Computed values

According to DD-RSH-CAM, Be on the C site in 4H-SiC (at the 2a Wyckoff position with 4 Si nearest neighbours, average distance 1.89 Å) has a shortest Be–C bond length, q = +4 of 1.82 Å, a magnitude of the Be displacement from its lattice site for defect charge +4 of 1.88 Å, a shortest Be–C bond length, q = +3 of 1.82 Å, a magnitude of the Be displacement from its lattice site for defect charge +3 of 1.92 Å, a shortest Be–C bond length, q = +2 of 1.83 Å and a magnitude of the Be displacement from its lattice site for defect charge +2 of 1.88 Å.